Calculated properties

transition-state theory on rev-vdW-DF2//r2SCAN+rVV10 gives the reaction MoCl5 → MoCl4* + Cl* at a full inhibitor layer of aniline (bound by aniline + OH* → C6H6N* + H2O; 3.8 per nm²), less one molecule per cell, on disordered RuO2 on Ru(0001) with an OH density of 3.8 nm⁻² (ruthenium native-oxide model) (A = 1.57 nm², P = 10 Pa) (remark: not checked against measurements; from a constrained structure, not a true saddle; its electronic state is in doubt; one patch of a glass that a learned potential made; with estimated vibrations) a log10 kr (reverse reaction, kr in s⁻¹) at 400 °C of 8.1 and a log10 of the forward rate per site in s⁻¹ at 400 °C, ignoring the reverse reaction of 4.1.

transition-state theory on rev-vdW-DF2//r2SCAN+rVV10 predicts that the reaction Cu(hfac)2 → C10HCuF12O4* + H* (by C-H scission; Cu(hfac)2 = bis(hexafluoroacetylacetonato)copper) on Ru (0001), bare (A = 1.57 nm², P = 10 Pa) (remark: this method missed its lab check on sticking probabilities) has a log10 kr (reverse reaction, kr in s⁻¹) at 250 °C of 0.8 and a decadic logarithm of the reaction probability per incident molecule at 250 °C of 0.0.

transition-state theory on rev-vdW-DF2//r2SCAN+rVV10 gives the reaction Ru(tmm)(CO)3 → RuC7H6O3* (in which its C bonds to the surface's O; Ru(tmm)(CO)3 = tricarbonyl(trimethylenemethane)ruthenium) on adsorbate-free amorphous HfO2 (A = 1.19 nm², P = 10 Pa) (remark: this method missed its lab check on sticking probabilities; one patch of a glass that a learned potential made) a log10 kr (reverse reaction, kr in s⁻¹) at 250 °C of 8.9.

transition-state theory on HSE06-D3(BJ)//r2SCAN+rVV10 gives the reaction Mo(MeCp)(CO)(NO)* + H2 → MoH(MeCp)(CO)(NO)* + H* (with that H on an atom that held the fragment, with further changes of bonds) on amorphous MoO3 with 4.1 OH per nm² (a model of molybdenum's native oxide), carrying the product of Mo(MeCp)(CO)2(NO) → Mo(MeCp)(CO)(NO)* + CO (1.46 nm² cell, gas at 10 Pa) (remark: not checked against measurements; a spin crossing wasn't calculated; its electronic state is in doubt; one patch of a glass that a learned potential made; other bonds change too; the precursor's own reaction is doubtful) a log10 kr (reverse reaction, kr in s⁻¹) at 250 °C of -2.7.

transition-state theory on rev-vdW-DF2//r2SCAN+rVV10 gives the reaction Ru(cymene)(chd) → Ru(chd)* + cymene* (Ru(cymene)(chd) = (1,3-cyclohexadiene)(p-cymene)ruthenium) on bare Pt(111) (1.07 nm² cell, gas at 10 Pa) (remark: this method missed its lab check on sticking probabilities; from a constrained structure, not a true saddle; its electronic state is in doubt; with estimated vibrations) a log10 kr (reverse reaction, kr in s⁻¹) at 250 °C of 5.0.

transition-state theory on r2SCAN+rVV10 predicts that the reaction [C2H5S2]* + Ru(tmm)(CO)3 → [C2H5S2]Ru(tmm)(CO)2* + CO (Ru(tmm)(CO)3 = tricarbonyl(trimethylenemethane)ruthenium) at a full inhibitor layer of 1,2-ethanedithiol (bound by ethanedithiol → C2H5S2* + ½ H2; 3.4 per nm²), less one molecule per cell, on clean TiN(100) (A = 1.78 nm², P = 10 Pa) (remark: not checked against measurements; a higher saddle may lie on the way; an unconfirmed saddle; other bonds change too; the reference layer relaxed to a lower form; with estimated vibrations) has a log10 kr (reverse reaction, kr in s⁻¹) at 250 °C of 3.0.

transition-state theory on rev-vdW-DF2//r2SCAN+rVV10 predicts that the reaction Hf(NMe2)4 → C8H23HfN4* + H* (by C-H scission, on the surface's metal atoms; Hf(NMe2)4 = tetrakis(dimethylamido)hafnium) at a full inhibitor layer of aniline (bound by aniline → C6H6N* + ½ H2; 3.9 per nm²) on Mo(110), with half a layer of O in threefold hollows (2×1) (1.82 nm² cell, gas at 10 Pa) (remark: not checked against measurements; a product has no bond to the surface, and might desorb; the inhibitors move aside, over an unknown barrier; with estimated vibrations) has a log10 kr (reverse reaction, kr in s⁻¹) at 250 °C of 7.9.

transition-state theory on optB88-vdW//r2SCAN+rVV10 gives the reaction [C6H6N]* + MoCl5 → Cl* + [C6H6N]MoCl4 at a full inhibitor layer of aniline (bound by aniline + OH* → C6H6N* + H2O; 3.3 per nm²) on hydroxylated hexagonal La2O3(0001) (10.0 OH/nm²) (A = 1.20 nm², P = 10 Pa) (remark: not checked against measurements; from a constrained structure, not a true saddle; other bonds change too; the constraint may raise the top; the slab has a lower form; the surface has many forms, and lower ones may exist; with estimated vibrations) a log10 kr (reverse reaction, kr in s⁻¹) at 400 °C of -5.1.

transition-state theory on optB88-vdW//r2SCAN+rVV10 gives the reaction Ru(EtCp)* + H2 → RuH(EtCp)* + H* (with that H on an atom that held the fragment) on amorphous Al2O3 with 7.2 OH per nm², carrying the product of O-H* + Ru(EtCp)(dmpd) → O-Ru(EtCp)* + Hdmpd (1.11 nm² cell, gas at 10 Pa) (remark: not checked against measurements; one patch of a glass that a learned potential made; the slab has a lower form) a log10 kr (reverse reaction, kr in s⁻¹) at 250 °C of 10.0.

transition-state theory on HSE06-D3(BJ)//r2SCAN+rVV10 predicts that the reaction O-H* + HfCp(NMe2)3 → O-Hf(C5H5)(NMe2)2* + HNMe2 (HfCp(NMe2)3 = (cyclopentadienyl)tris(dimethylamido)hafnium) on OH-terminated wurtzite ZnO(0001) with a bridging hydroxyl density of 5.6 nm⁻² (A = 1.08 nm², P = 10 Pa) (remark: r2SCAN+rVV10 missed its lab check on sticking probabilities; a lower path may exist; a lower, reacted state exists; other bonds change too; the polar slab has an unscreened field) has a log10 kr (reverse reaction, kr in s⁻¹) at 250 °C of 8.9 and a decadic logarithm of the reaction probability per incident molecule at 250 °C of 0.0.

transition-state theory on rev-vdW-DF2//r2SCAN+rVV10 predicts that the reaction Hf(NMe2)4 → C8H23HfN4* + H* (by C-H scission; Hf(NMe2)4 = tetrakis(dimethylamido)hafnium) at a full inhibitor layer of FC6H4NH2 (bound by FC6H4NH2 → C6H5NF* + ½ H2; 2.7 per nm²) on W (110), bare (A = 1.48 nm², P = 10 Pa) (remark: not checked against measurements; a product has no bond to the surface, and might desorb; other bonds change too; with estimated vibrations) has a log10 kr (reverse reaction, kr in s⁻¹) at 250 °C of -0.6.

transition-state theory on rev-vdW-DF2//r2SCAN+rVV10 gives the reaction MoH2(C5H5)* + H2 → MoH3(C5H5)* + H* (with that H on an atom that held the fragment) on amorphous Si3N4 with 4.3 NH2 and 4.3 NH per nm², carrying the product of N-H* + MoCp2H2 → N-MoH2(C5H5)* + CpH (A = 1.16 nm², P = 10 Pa) (remark: not checked against measurements; its edge-sharing tetrahedra may be unusually reactive; one patch of a glass that a learned potential made; the slab has a lower form) a log10 kr (reverse reaction, kr in s⁻¹) at 250 °C of 8.4.